When a surface O atom (bonded to H and Si, and to Hf of the adsorbate; donating an H bond to O; level with the adsorbate-free surface's top heavy atom) beside the adsorbed product of the step O-HfCl3* + H → O-HfCl2* + HCl (earlier: HfCl4 binds at O-H and loses Cl as HCl) on hydroxylated α-cristobalite SiO2(101) (single silanols, 4.9 OH/nm²) (coverage 0.61 × 10¹⁴ cm⁻²) is calculated with r2SCAN ΔSCF on r2SCAN+rVV10 geometries (remark: its lab check passed, but had no case like this; the product may have lower forms), the O 1s binding energy (referenced to the vacuum level of the adsorbate-free surface, calibrated to one measured line) is 539.40 eV, the O 1s relative binding energy (substrate line set to zero) is 1.43 eV, the initial-state contribution to the O 1s core-level shift relative to the substrate peak is 1.37 eV and the final-state (screening) contribution to the O 1s binding energy shift from the substrate line is 0.06 eV. We ran RPBE//r2SCAN+rVV10 on the etch step Cl(g) → Cl (on its neighbour Si), with none of the surface's bonds parted (the first reaction of Cl• near the Si-Si back bond of (*Ge)(*GeCl)(*Si)SiCl) on (100)-(2×1) Si0.5Ge0.5 with one Cl on each dimer atom (surface area of 1.22 nm² per cell) (remark: r2SCAN+rVV10 missed its lab check on barriers; another bond may react more easily; its electronic state is in doubt; one random arrangement of the alloy; semilocal DFT tends to lower or remove radicals' barriers; the etchant has already bound at the start; the saddle covers only part of the step; the saddle may be that of another motion) and found that its reverse barrier is 0.02 eV. We ran r2SCAN with a full core hole on an O atom (neighbours Ga at 1.92 Å (which has 4 O), In at 2.13 Å (6 O), In at 2.30 Å (6 O), In at 2.34 Å (6 O)) in non-crystalline In–Ga–Zn oxide with [In]:[Ga]:[Zn] = 4:1:1 (defect-free, melt-quenched sample 6, broadened by 1 eV, energy scale aligned to the experimental peak of ZnO) (remark: not checked against measurements; a learned potential made the glass) and found that its O K-edge absorption cross section at the 1st of 2 peaks is 1.33 Mb and its O K-edge XAS intensity at the top of peak 2 of 2 (as a cross section) is 0.88 Mb. When Co incorporated on the Si sublattice in 3C-silicon carbide (F-43m) (N↑ − N↓ equivalent to 4 μB at q = -1 and 3 μB at q = -2) is calculated with HSE (remark: the spin is unsure; such energies were too low in their lab check), the vertical photoionisation energy for electron release from charge state -2 is 0.54 eV, the vertical emission energy for radiative capture of a hole by the defect in charge state -2 is 1.69 eV and the vertical photoionization energy for hole emission from charge state -1 is 2.19 eV. When the reaction Ir(EtCp)(chd)(g) + 39/4 O2(g) → Ir(s) + C6H6(g) + 7 CO2(g) + 11/2 H2O(g) (chd: 1,3-cyclohexadiene) is calculated with RPBE//rev-vdW-DF2 (remark: this method missed its lab check, putting depositions too far uphill), the ΔE_elec of reaction is -40.78 eV, the free energy of reaction, ΔGr, at 200 °C and a partial pressure of 1 bar for each gas is -42.35 eV, the free energy of reaction, ΔGr, at 300 °C and a partial pressure of 1 bar for each gas is -42.72 eV and the free energy of reaction, ΔGr, at 400 °C and a partial pressure of 1 bar for each gas is -43.09 eV. We ran PBEsol on r2SCAN+rVV10 geometries on a wurtzite Al0.67Sc0.33N(0001) film sandwiched between Ti-terminated TiN(111) electrodes under short-circuit conditions (8 cation planes thick, ordered alloy with zigzag chains of the rarer cation, rock-salt TiN strained to fit the film, single domain, with Y in place of all the outermost cations at its top interface) (remark: not checked against measurements; the electrode is strained by up to 5.6%; an interface reacted) and found that its excess energy of the P↑ state over the P↓ state is 0.44 J/m^2. We ran HSE on N incorporated on the O sublattice in anatase titanium dioxide (N↑ − N↓ equivalent to 1 μB at q = +6 and 0 μB at q = +5, higher-lying local minimum at q = +6) (remark: it has rearranged away from the named sites; one charge is never the lowest (negative U); an unsure charge correction; the carrier changes its orbital on the way; the host also self-traps holes; from an extrapolated curve; such barriers missed their lab check, and real ones can be far lower) and found that its nonradiative hole capture barrier in the Marcus approximation, charge state +5 before capture is 0.12 eV. When one impact of a neutral 50 eV Ar atom on freestanding monolayer h-BN (incident at 75° from the normal, on a line that passes 1.75 Å from N at the top and 1.78 Å from B at the top, slab at 0 K, depths below the host's highest atom, negative above it) is calculated with r2SCAN molecular dynamics (remark: one trajectory, not a mean), the nearest-neighbor distance dNN of the projectile at 26 fs is 2.53 Å, the nearest-neighbor distance dNN of the projectile at 30.2 fs is 2.29 Å, the nearest-neighbor distance dNN of the projectile at 40.4 fs is 2.09 Å, the nearest-neighbor distance dNN of the projectile at 47.3 fs is 2.22 Å, the nearest-neighbor distance dNN of the projectile at 69.3 fs is 2.43 Å and the nearest-neighbor distance dNN of the projectile at 87 fs is 2.83 Å. When cubic copper(I) iodide (F-43m) (sheared along [11-2] on (111), cell otherwise free to relax) is calculated with r²SCAN, the d(Cu–I) of the most stretched bond at shear strain γ = 38.5% is 2.703 Å, the d(Cu–I) of the most stretched bond at shear strain γ = 42% is 2.726 Å, the d(Cu–I) of the most stretched bond at shear strain γ = 45.5% is 2.758 Å, the d(Cu–I) of the most stretched bond at shear strain γ = 46.4% is 2.771 Å, the d(Cu–I) of the most stretched bond at shear strain γ = 47.2% is 2.798 Å and the d(Cu–I) of the most stretched bond at shear strain γ = 48.1% is 2.833 Å. We ran optB86b-vdW on a 6-layer stack of WS2 in AbA BcB AbA BcB CaC AbA stacking (stacking notation starts at the bottom, capitals mark anions) (remark: not checked against measurements) and found that its mean on-site electrostatic potential of layer 2 with respect to that of layer 1 (layers labeled from the bottom) is -48.8 mV, its mean on-site electrostatic potential of layer 3 with respect to that of layer 2 (layers labeled from the bottom) is 56.4 mV, its mean on-site electrostatic potential of layer 4 with respect to that of layer 3 (layers labeled from the bottom) is -57.2 mV, its mean on-site electrostatic potential of layer 5 with respect to that of layer 4 (layers labeled from the bottom) is -57.7 mV and its mean on-site electrostatic potential of layer 6 with respect to that of layer 5 (layers labeled from the bottom) is -64.4 mV. When the band of the bend of SH bonded to Ge (the higher in wavenumber of 2 such; one mode per cell) at the reacting site before the step S-H* + HfCl4 → S-HfCl3* + HCl on (SH + H)/Ge(100)-(2×1) with one pair on every dimer and all pairs oriented alike along the row (in-plane cell area of 1.3 nm²) is calculated with GGA-PBEsol (remark: not checked against measurements; rough, from few k-points), the infrared intensity per cell, sum of the two in-plane polarizations is 130 km/mol. We ran r²SCAN on an In atom (with a share of the trapped electrons; neighbours O at 2.07, 2.14, 2.20, 2.28 and 2.43 Å; nearest metal In at 2.85 Å; 1.89 Å from the defect) at an O vacancy with one H 2.9 Å away (charge -1; as H on metal; the missing O was bonded to 3 In; the metals nearest to the vacant site are In at 1.9 Å, In at 1.9 Å, In at 2.0 Å, Zn at 2.9 Å and Ga at 3.5 Å) in a-InGaZnO4 (cooling rate 3 K/ps) (remark: not checked against measurements; a learned potential made the glass; metals trap two of the electrons, and in HSE06 such forms are almost never as stable as charge +1; includes a lasting rearrangement of the glass; without the cell's charged background, about 0.2 eV higher per unit of positive charge; with the core hole its sign may differ) and found that its initial-state In 1s core-level binding energy shift relative to the In average in the defect-free film is 0.03 eV and its initial-state contribution to the In 1s binding energy shift, referenced to the same atom with no defect present is 0.42 eV. We ran r2SCAN+rVV10 on a surface Si atom (bonded to 3 N, and to F of the adsorbate; 0.2 Å below the adsorbate-free surface's top heavy atom; one of 2 alike) beside reacted XeF2 (split into Xe (on Si) and 2 × F (on Si)) on bare β-Si3N4 (0001) surface (coverage 0.67 × 10¹⁴ cm⁻²) (remark: the surface is metastable, as it has a lower form; other products may be lower) and found that its Si-N bond length (min) is 1.69 Å, its longest Si–N bond is 1.78 Å and its silicon–fluorine bond distance to the adsorbate is 1.57 Å. When Si at the Σ7 (321)[-111] symmetric tilt grain boundary in fcc Cu (substituting for Cu, 1.05 solute atoms per nm²) is calculated with LAK + Landauer transport (remark: the same calculation in r2SCAN missed its lab check on pure metals' clean boundaries; may not be converged), the ΔRA relative to the clean boundary is 0.030 fΩ m², the RA product is 0.192 fΩ m², the average probability of electron reflection is 18.0 % and the Landauer G/A is 0.9364 ×10¹⁵ S/m². When Al(C2H5)3 on Al/Ni-terminated NiAl(110) with 2.4 dmap nm⁻² preadsorbed (1.64 nm² cell, dmap: 1-dimethylamino-2-propoxide) is calculated with rev-vdW-DF2 (remark: this method missed its lab check on clean surfaces; it may split as it lands; the layer has a lower arrangement that the search missed; the clean surface's cell may differ in width; it binds differently on the clean surface), the change in adsorbate binding energy from the clean surface (positive = weakened, negative = strengthened) is 0.65 eV. We ran PBEsol ΔSCF on r2SCAN+rVV10 geometries on a surface O atom (bonded to 4 Hf; 2.7 Å below the adsorbate-free surface's top heavy atom) beside intact adsorbed MoF6 on bare monoclinic-phase HfO2 (001) substrate (coverage 0.95 × 10¹⁴ cm⁻²) (remark: its lab check passed, but had no case like this; the surface is metastable, as it has a lower form; partly dissociated, with a bond stretched by over 18%; at best metastable, as a reacted form is lower; a bond of the surface opens) and found that its O 1s binding energy (referenced to the vacuum level of the adsorbate-free surface, calibrated to one measured line) is 536.20 eV and its O 1s relative binding energy (substrate line set to zero) is 0.02 eV. We ran r²SCAN on an O atom (bonded to 1 In and 2 Ga; to 1 In, 2 Ga and 1 Zn without the defect; 3.44 Å from the defect) at interstitial H (charge +1; as a hydroxyl; nearest metals Ga at 2.2 Å, Zn at 2.4 Å, Ga at 2.7 Å, In at 2.8 Å and In at 2.9 Å) in non-crystalline In–Ga–Zn oxide with [In]:[Ga]:[Zn] = 1:4:1 (remark: not checked against measurements; a learned potential made the glass; without the cell's charged background, about 0.2 eV higher per unit of positive charge; with the core hole its sign may differ) and found that its initial-state O 1s core-level binding energy shift relative to the O average in the defect-free film is 0.38 eV and its initial-state contribution to the O 1s binding energy shift, referenced to the same atom with no defect present is 0.37 eV. When vacancy-assisted Co migration in tetragonal molybdenum disilicide (I4/mmm) (occupying the Mo lattice site, associated with a missing Mo atom) is calculated with RPBE on r2SCAN geometries (remark: not checked against measurements; an upper bound; a lower path may be missing; activation energies built on it missed their lab check), the migration barrier within the (001) plane is 5.71 eV, the upper-bound activation energy for migration in three dimensions is 6.10 eV and the highest saddle-point energy for solute jumps, relative to the most stable solute–vacancy pair is 3.27 eV. When a free-standing 1.82 nm thick (111) film of OsAl (Pm-3m) (21 atomic layers, both faces Al-terminated, 300 K, current along [1-21]) is calculated with PBEsol + non-self-consistent spin-orbit coupling on rescaled r2SCAN geometries (remark: not checked against measurements), the G_ball/W is 17.3 G₀/nm, the Sharvin conductance per unit cross section GSh/A is 0.737 ×10¹⁵ S/m², the ballistic conductance per area normalized to the bulk value is 0.591 and the conductivity ratio σ/σ_bulk assuming equal, constant relaxation times is 0.332. When Nb3B4 (Immm) is calculated with r2SCAN + SOC + Boltzmann transport (remark: the same calculation in r2SCAN missed its lab check), the phonon-limited electrical resistivity along a at 295 K is 8.00 uOhm cm, the electron-phonon resistivity at 295 K along [010] is 10.5 uOhm cm, the electron-phonon resistivity at 295 K along [001] is 11.5 uOhm cm and the direction-averaged phonon-limited resistivity at 295 K is 9.77 uOhm cm. We ran PW6B95-D3(BJ)//ωB97X-D3(BJ) on the gas-phase ligand exchange Ti(N(CH3)2)3Cp + Zn(C2H5)2 → Ti(N(CH3)2)2(C2H5)Cp + Zn(N(CH3)2)(C2H5) (remark: not checked against measurements; part of the path wasn't followed, so the barrier may be higher) and found that its enthalpy of the singlet transition state relative to the separated reactants at 298 K is 64.1 kJ/mol. When solute Ti atoms in hexagonal hafnium diboride (P6/mmm) (chemical potentials bounded by the elemental phases or spontaneous vacancy formation, competing compounds not considered) is calculated with RPBE on r2SCAN geometries (remark: not checked against measurements; may not be converged with the cell's size; this route is in doubt), the equilibrium activation energy for diffusion by the interstitial mechanism, relative to its most stable site (Hf-rich limit) is 12.80 eV and the equilibrium activation energy for diffusion by the interstitial mechanism, relative to its most stable site (B-rich limit) is 15.74 eV. When O vacancy close to the Si(001)/SiO2 interface (d_int = 1.1 Å (in a-SiO2, from interface #1)) is calculated with r²SCAN (remark: one site in one model; one charge is only metastable; the same calculation in HSE06 missed its lab check), the E(+2/0) − EV, with EV of Si is -0.89 eV and the E(+1/0) − EV, with EV of Si is -2.05 eV. When interstitial Cl in NbB2 (P6/mmm) (most stable site, Cl taken from Cl2 gas) is calculated with RPBE on rescaled r2SCAN geometries (remark: not checked against measurements; the real crystal is probably full of vacancies, unlike this ideal one; the small cell strains the interstitial, raising its energy), the heat of solution without zero-point correction is 11.26 eV and the ZPE-corrected solution energy (ZPE from r2SCAN) is 11.33 eV.